Simulation summary

Calculations on amorphous arsenic-antimony-selenium (42 at.% As, 6 at.% Sb and 52 at.% Se) with r2SCAN+rVV10 (remark: a learned potential made the glass; this method failed its lab check; its conductivities tend to be low) yield an Allen–Feldman κ at 600 K of 0.153 W/m·K. With r2SCAN+rVV10, we obtain for amorphous antimony-tellurium-selenium (48 at.% Sb, 29 at.% Te and 23 at.% Se) (remark: a learned potential made the glass; this method failed its lab check; its conductivities tend to be low) an Allen–Feldman κ at 600 K of 0.173 W/m·K. With r2SCAN+rVV10, we obtain for a-Si-K-P-O (cation ratio Si:K:P = 57:30:13) (remark: a learned potential made the glass; this method failed its lab check; its conductivities tend to be low) an Allen–Feldman κ at 100 K of 0.340 W/m·K, an Allen–Feldman κ at 150 K of 0.436 W/m·K, an Allen–Feldman κ at 200 K of 0.502 W/m·K, an Allen–Feldman κ at 250 K of 0.551 W/m·K, an Allen–Feldman κ at 400 K of 0.641 W/m·K and an Allen–Feldman κ at 500 K of 0.675 W/m·K. With r2SCAN+rVV10, we obtain for amorphous Ge17Se68Te15 (remark: a learned potential made the glass; this method failed its lab check; its conductivities tend to be low) an Allen–Feldman κ at 100 K of 0.116 W/m·K, an Allen–Feldman κ at 150 K of 0.121 W/m·K, an Allen–Feldman κ at 200 K of 0.124 W/m·K, an Allen–Feldman κ at 250 K of 0.125 W/m·K, an Allen–Feldman κ at 400 K of 0.126 W/m·K and an Allen–Feldman κ at 500 K of 0.127 W/m·K. With r2SCAN+rVV10, we obtain for amorphous silicon-selenium-sulfur (21 at.% Si, 21 at.% Se and 58 at.% S) (remark: a learned potential made the glass; this method failed its lab check; its conductivities tend to be low) an Allen–Feldman κ at 600 K of 0.172 W/m·K. With r2SCAN+rVV10, we obtain for a-Si-Ca-O (cation ratio Si:Ca = 60:40) (remark: a learned potential made the glass; this method failed its lab check; its conductivities tend to be low) an Allen–Feldman κ at 100 K of 0.451 W/m·K, an Allen–Feldman κ at 150 K of 0.607 W/m·K, an Allen–Feldman κ at 200 K of 0.707 W/m·K, an Allen–Feldman κ at 250 K of 0.776 W/m·K, an Allen–Feldman κ at 400 K of 0.893 W/m·K and an Allen–Feldman κ at 500 K of 0.934 W/m·K. With r2SCAN+rVV10, we obtain for a-C:H (16 at.% H, 2.665 g/cm3) (remark: a learned potential made the glass; the glass is under strong stress; this method failed its lab check; its conductivities tend to be low) an Allen–Feldman κ at 600 K of 2.80 W/m·K. With r2SCAN+rVV10, we obtain for a-Ta-Ge-Ba-O (cation ratio Ta:Ge:Ba = 67:24:9) (remark: a learned potential made the glass; this method failed its lab check; its conductivities tend to be low) an Allen–Feldman κ at 100 K of 0.334 W/m·K, an Allen–Feldman κ at 150 K of 0.440 W/m·K, an Allen–Feldman κ at 200 K of 0.516 W/m·K, an Allen–Feldman κ at 250 K of 0.571 W/m·K, an Allen–Feldman κ at 400 K of 0.667 W/m·K and an Allen–Feldman κ at 500 K of 0.699 W/m·K. With r2SCAN+rVV10, we obtain for amorphous Mg-doped HfO2 (12 cation % Mg) (remark: a learned potential made the glass; this method failed its lab check; its conductivities tend to be low) an Allen–Feldman κ at 600 K of 0.978 W/m·K. Calculations on amorphous germanium-tellurium-sulfur (32 at.% Ge, 35 at.% Te and 33 at.% S) with r2SCAN+rVV10 (remark: a learned potential made the glass; this method failed its lab check; its conductivities tend to be low) yield an Allen–Feldman κ at 600 K of 0.144 W/m·K. Calculations on amorphous Ga37Zn29Sn21Al13 oxide with r2SCAN+rVV10 (remark: a learned potential made the glass; this method failed its lab check; its conductivities tend to be low) yield an Allen–Feldman κ at 100 K of 0.434 W/m·K, an Allen–Feldman κ at 150 K of 0.578 W/m·K, an Allen–Feldman κ at 200 K of 0.676 W/m·K, an Allen–Feldman κ at 250 K of 0.745 W/m·K, an Allen–Feldman κ at 400 K of 0.854 W/m·K and an Allen–Feldman κ at 500 K of 0.887 W/m·K. Calculations on a-La-Hf-Al-O (cation ratio La:Hf:Al = 49:31:20) with r2SCAN+rVV10 (remark: a learned potential made the glass; this method failed its lab check; its conductivities tend to be low) yield an Allen–Feldman κ at 100 K of 0.395 W/m·K, an Allen–Feldman κ at 150 K of 0.532 W/m·K, an Allen–Feldman κ at 200 K of 0.629 W/m·K, an Allen–Feldman κ at 250 K of 0.696 W/m·K, an Allen–Feldman κ at 400 K of 0.800 W/m·K and an Allen–Feldman κ at 500 K of 0.831 W/m·K. With r2SCAN+rVV10, we obtain for amorphous Sb36Te38Se26 (remark: a learned potential made the glass; this method failed its lab check; its conductivities tend to be low) an Allen–Feldman κ at 600 K of 0.168 W/m·K. With r2SCAN+rVV10, we obtain for amorphous Ge5Se63Te32 (remark: a learned potential made the glass; this method failed its lab check; its conductivities tend to be low) an Allen–Feldman κ at 100 K of 0.127 W/m·K, an Allen–Feldman κ at 150 K of 0.131 W/m·K, an Allen–Feldman κ at 200 K of 0.133 W/m·K, an Allen–Feldman κ at 250 K of 0.134 W/m·K, an Allen–Feldman κ at 400 K of 0.135 W/m·K and an Allen–Feldman κ at 500 K of 0.135 W/m·K. With r2SCAN+rVV10, we obtain for amorphous antimony-tellurium (48 at.% Sb and 52 at.% Te) (remark: a learned potential made the glass; this method failed its lab check; its conductivities tend to be low) an Allen–Feldman κ at 600 K of 0.164 W/m·K. With r2SCAN+rVV10, we obtain for a-Al-Ta-O (cation ratio Al:Ta = 50:50) (remark: a learned potential made the glass; this method failed its lab check; its conductivities tend to be low) an Allen–Feldman κ at 100 K of 0.346 W/m·K, an Allen–Feldman κ at 150 K of 0.495 W/m·K, an Allen–Feldman κ at 200 K of 0.608 W/m·K, an Allen–Feldman κ at 250 K of 0.693 W/m·K, an Allen–Feldman κ at 400 K of 0.842 W/m·K and an Allen–Feldman κ at 500 K of 0.893 W/m·K. With r2SCAN+rVV10, we obtain for a-Zr-Hf-Ba-O (cation ratio Zr:Hf:Ba = 54:38:8) (remark: a learned potential made the glass; this method failed its lab check; its conductivities tend to be low) an Allen–Feldman κ at 600 K of 0.984 W/m·K. With r2SCAN+rVV10, we obtain for amorphous germanium-antimony-tellurium-sulfur (16 at.% Ge, 19 at.% Sb, 22 at.% Te and 43 at.% S) (remark: a learned potential made the glass; this method failed its lab check; its conductivities tend to be low) an Allen–Feldman κ at 600 K of 0.151 W/m·K. With r2SCAN+rVV10, we obtain for amorphous Nb54Hf46 oxide (remark: a learned potential made the glass; this method failed its lab check; its conductivities tend to be low) an Allen–Feldman κ at 100 K of 0.364 W/m·K, an Allen–Feldman κ at 150 K of 0.503 W/m·K, an Allen–Feldman κ at 200 K of 0.608 W/m·K, an Allen–Feldman κ at 250 K of 0.685 W/m·K, an Allen–Feldman κ at 400 K of 0.817 W/m·K and an Allen–Feldman κ at 500 K of 0.860 W/m·K. Calculations on a-La-Ta-Ba-O (cation ratio La:Ta:Ba = 57:37:6) with r2SCAN+rVV10 (remark: a learned potential made the glass; this method failed its lab check; its conductivities tend to be low) yield an Allen–Feldman κ at 600 K of 0.765 W/m·K. Calculations on a-Si26Al16O22N36 with r2SCAN+rVV10 (remark: a learned potential made the glass; this method failed its lab check; its conductivities tend to be low) yield an Allen–Feldman κ at 100 K of 0.508 W/m·K, an Allen–Feldman κ at 150 K of 0.805 W/m·K, an Allen–Feldman κ at 200 K of 1.03 W/m·K, an Allen–Feldman κ at 250 K of 1.20 W/m·K, an Allen–Feldman κ at 400 K of 1.49 W/m·K and an Allen–Feldman κ at 500 K of 1.59 W/m·K. With r2SCAN+rVV10, we obtain for amorphous germanium-tellurium-selenium-sulfur (20 at.% Ge, 50 at.% Te, 25 at.% Se and 5 at.% S) (remark: a learned potential made the glass; this method failed its lab check; its conductivities tend to be low) an Allen–Feldman κ at 600 K of 0.124 W/m·K. With r2SCAN+rVV10, we obtain for amorphous tin-arsenic-selenium (7 at.% Sn, 25 at.% As and 68 at.% Se) (remark: a learned potential made the glass; this method failed its lab check; its conductivities tend to be low) an Allen–Feldman κ at 100 K of 0.134 W/m·K, an Allen–Feldman κ at 150 K of 0.142 W/m·K, an Allen–Feldman κ at 200 K of 0.146 W/m·K, an Allen–Feldman κ at 250 K of 0.148 W/m·K, an Allen–Feldman κ at 400 K of 0.150 W/m·K and an Allen–Feldman κ at 500 K of 0.150 W/m·K. Calculations on a-Hf-Al-Zr-O (cation ratio Hf:Al:Zr = 52:32:16) with r2SCAN+rVV10 (remark: a learned potential made the glass; this method failed its lab check; its conductivities tend to be low) yield an Allen–Feldman κ at 600 K of 1.04 W/m·K. Calculations on amorphous In50Ge30Si20 oxide with r2SCAN+rVV10 (remark: a learned potential made the glass; this method failed its lab check; its conductivities tend to be low) yield an Allen–Feldman κ at 100 K of 0.379 W/m·K, an Allen–Feldman κ at 150 K of 0.485 W/m·K, an Allen–Feldman κ at 200 K of 0.553 W/m·K, an Allen–Feldman κ at 250 K of 0.599 W/m·K, an Allen–Feldman κ at 400 K of 0.673 W/m·K and an Allen–Feldman κ at 500 K of 0.697 W/m·K. With r2SCAN+rVV10, we obtain for a-Al20.1Hf17.1O59.7N3.1 (remark: a learned potential made the glass; this method failed its lab check; its conductivities tend to be low) an Allen–Feldman κ at 100 K of 0.371 W/m·K, an Allen–Feldman κ at 150 K of 0.552 W/m·K, an Allen–Feldman κ at 200 K of 0.699 W/m·K, an Allen–Feldman κ at 250 K of 0.810 W/m·K, an Allen–Feldman κ at 400 K of 1.00 W/m·K and an Allen–Feldman κ at 500 K of 1.06 W/m·K. Calculations on a-Hf19.2Si19.2O30.8N30.8 with r2SCAN+rVV10 (remark: a learned potential made the glass; this method failed its lab check; its conductivities tend to be low) yield an Allen–Feldman κ at 600 K of 0.866 W/m·K. With r2SCAN+rVV10, we obtain for a-Al-Zr-O (cation ratio Al:Zr = 72:28) (remark: a learned potential made the glass; this method failed its lab check; its conductivities tend to be low) an Allen–Feldman κ at 600 K of 1.50 W/m·K. Calculations on amorphous Al-doped GeO2 (16 cation % Al) with r2SCAN+rVV10 (remark: a learned potential made the glass; this method failed its lab check; its conductivities tend to be low) yield an Allen–Feldman κ at 600 K of 0.704 W/m·K. With r2SCAN+rVV10, we obtain for amorphous germanium-tellurium-sulfur (40 at.% Ge, 53 at.% Te and 7 at.% S) (remark: a learned potential made the glass; this method failed its lab check; its conductivities tend to be low) an Allen–Feldman κ at 100 K of 0.143 W/m·K, an Allen–Feldman κ at 150 K of 0.149 W/m·K, an Allen–Feldman κ at 200 K of 0.151 W/m·K, an Allen–Feldman κ at 250 K of 0.153 W/m·K, an Allen–Feldman κ at 400 K of 0.154 W/m·K and an Allen–Feldman κ at 500 K of 0.154 W/m·K. With r2SCAN+rVV10, we obtain for a-Al23.6Si10.9Hf7.6O29N29 (remark: a learned potential made the glass; this method failed its lab check; its conductivities tend to be low) an Allen–Feldman κ at 100 K of 0.378 W/m·K, an Allen–Feldman κ at 150 K of 0.595 W/m·K, an Allen–Feldman κ at 200 K of 0.766 W/m·K, an Allen–Feldman κ at 250 K of 0.894 W/m·K, an Allen–Feldman κ at 400 K of 1.12 W/m·K and an Allen–Feldman κ at 500 K of 1.19 W/m·K. With r2SCAN+rVV10, we obtain for amorphous Hf40La25Ta23Sr12 oxide (remark: a learned potential made the glass; this method failed its lab check; its conductivities tend to be low) an Allen–Feldman κ at 600 K of 0.813 W/m·K.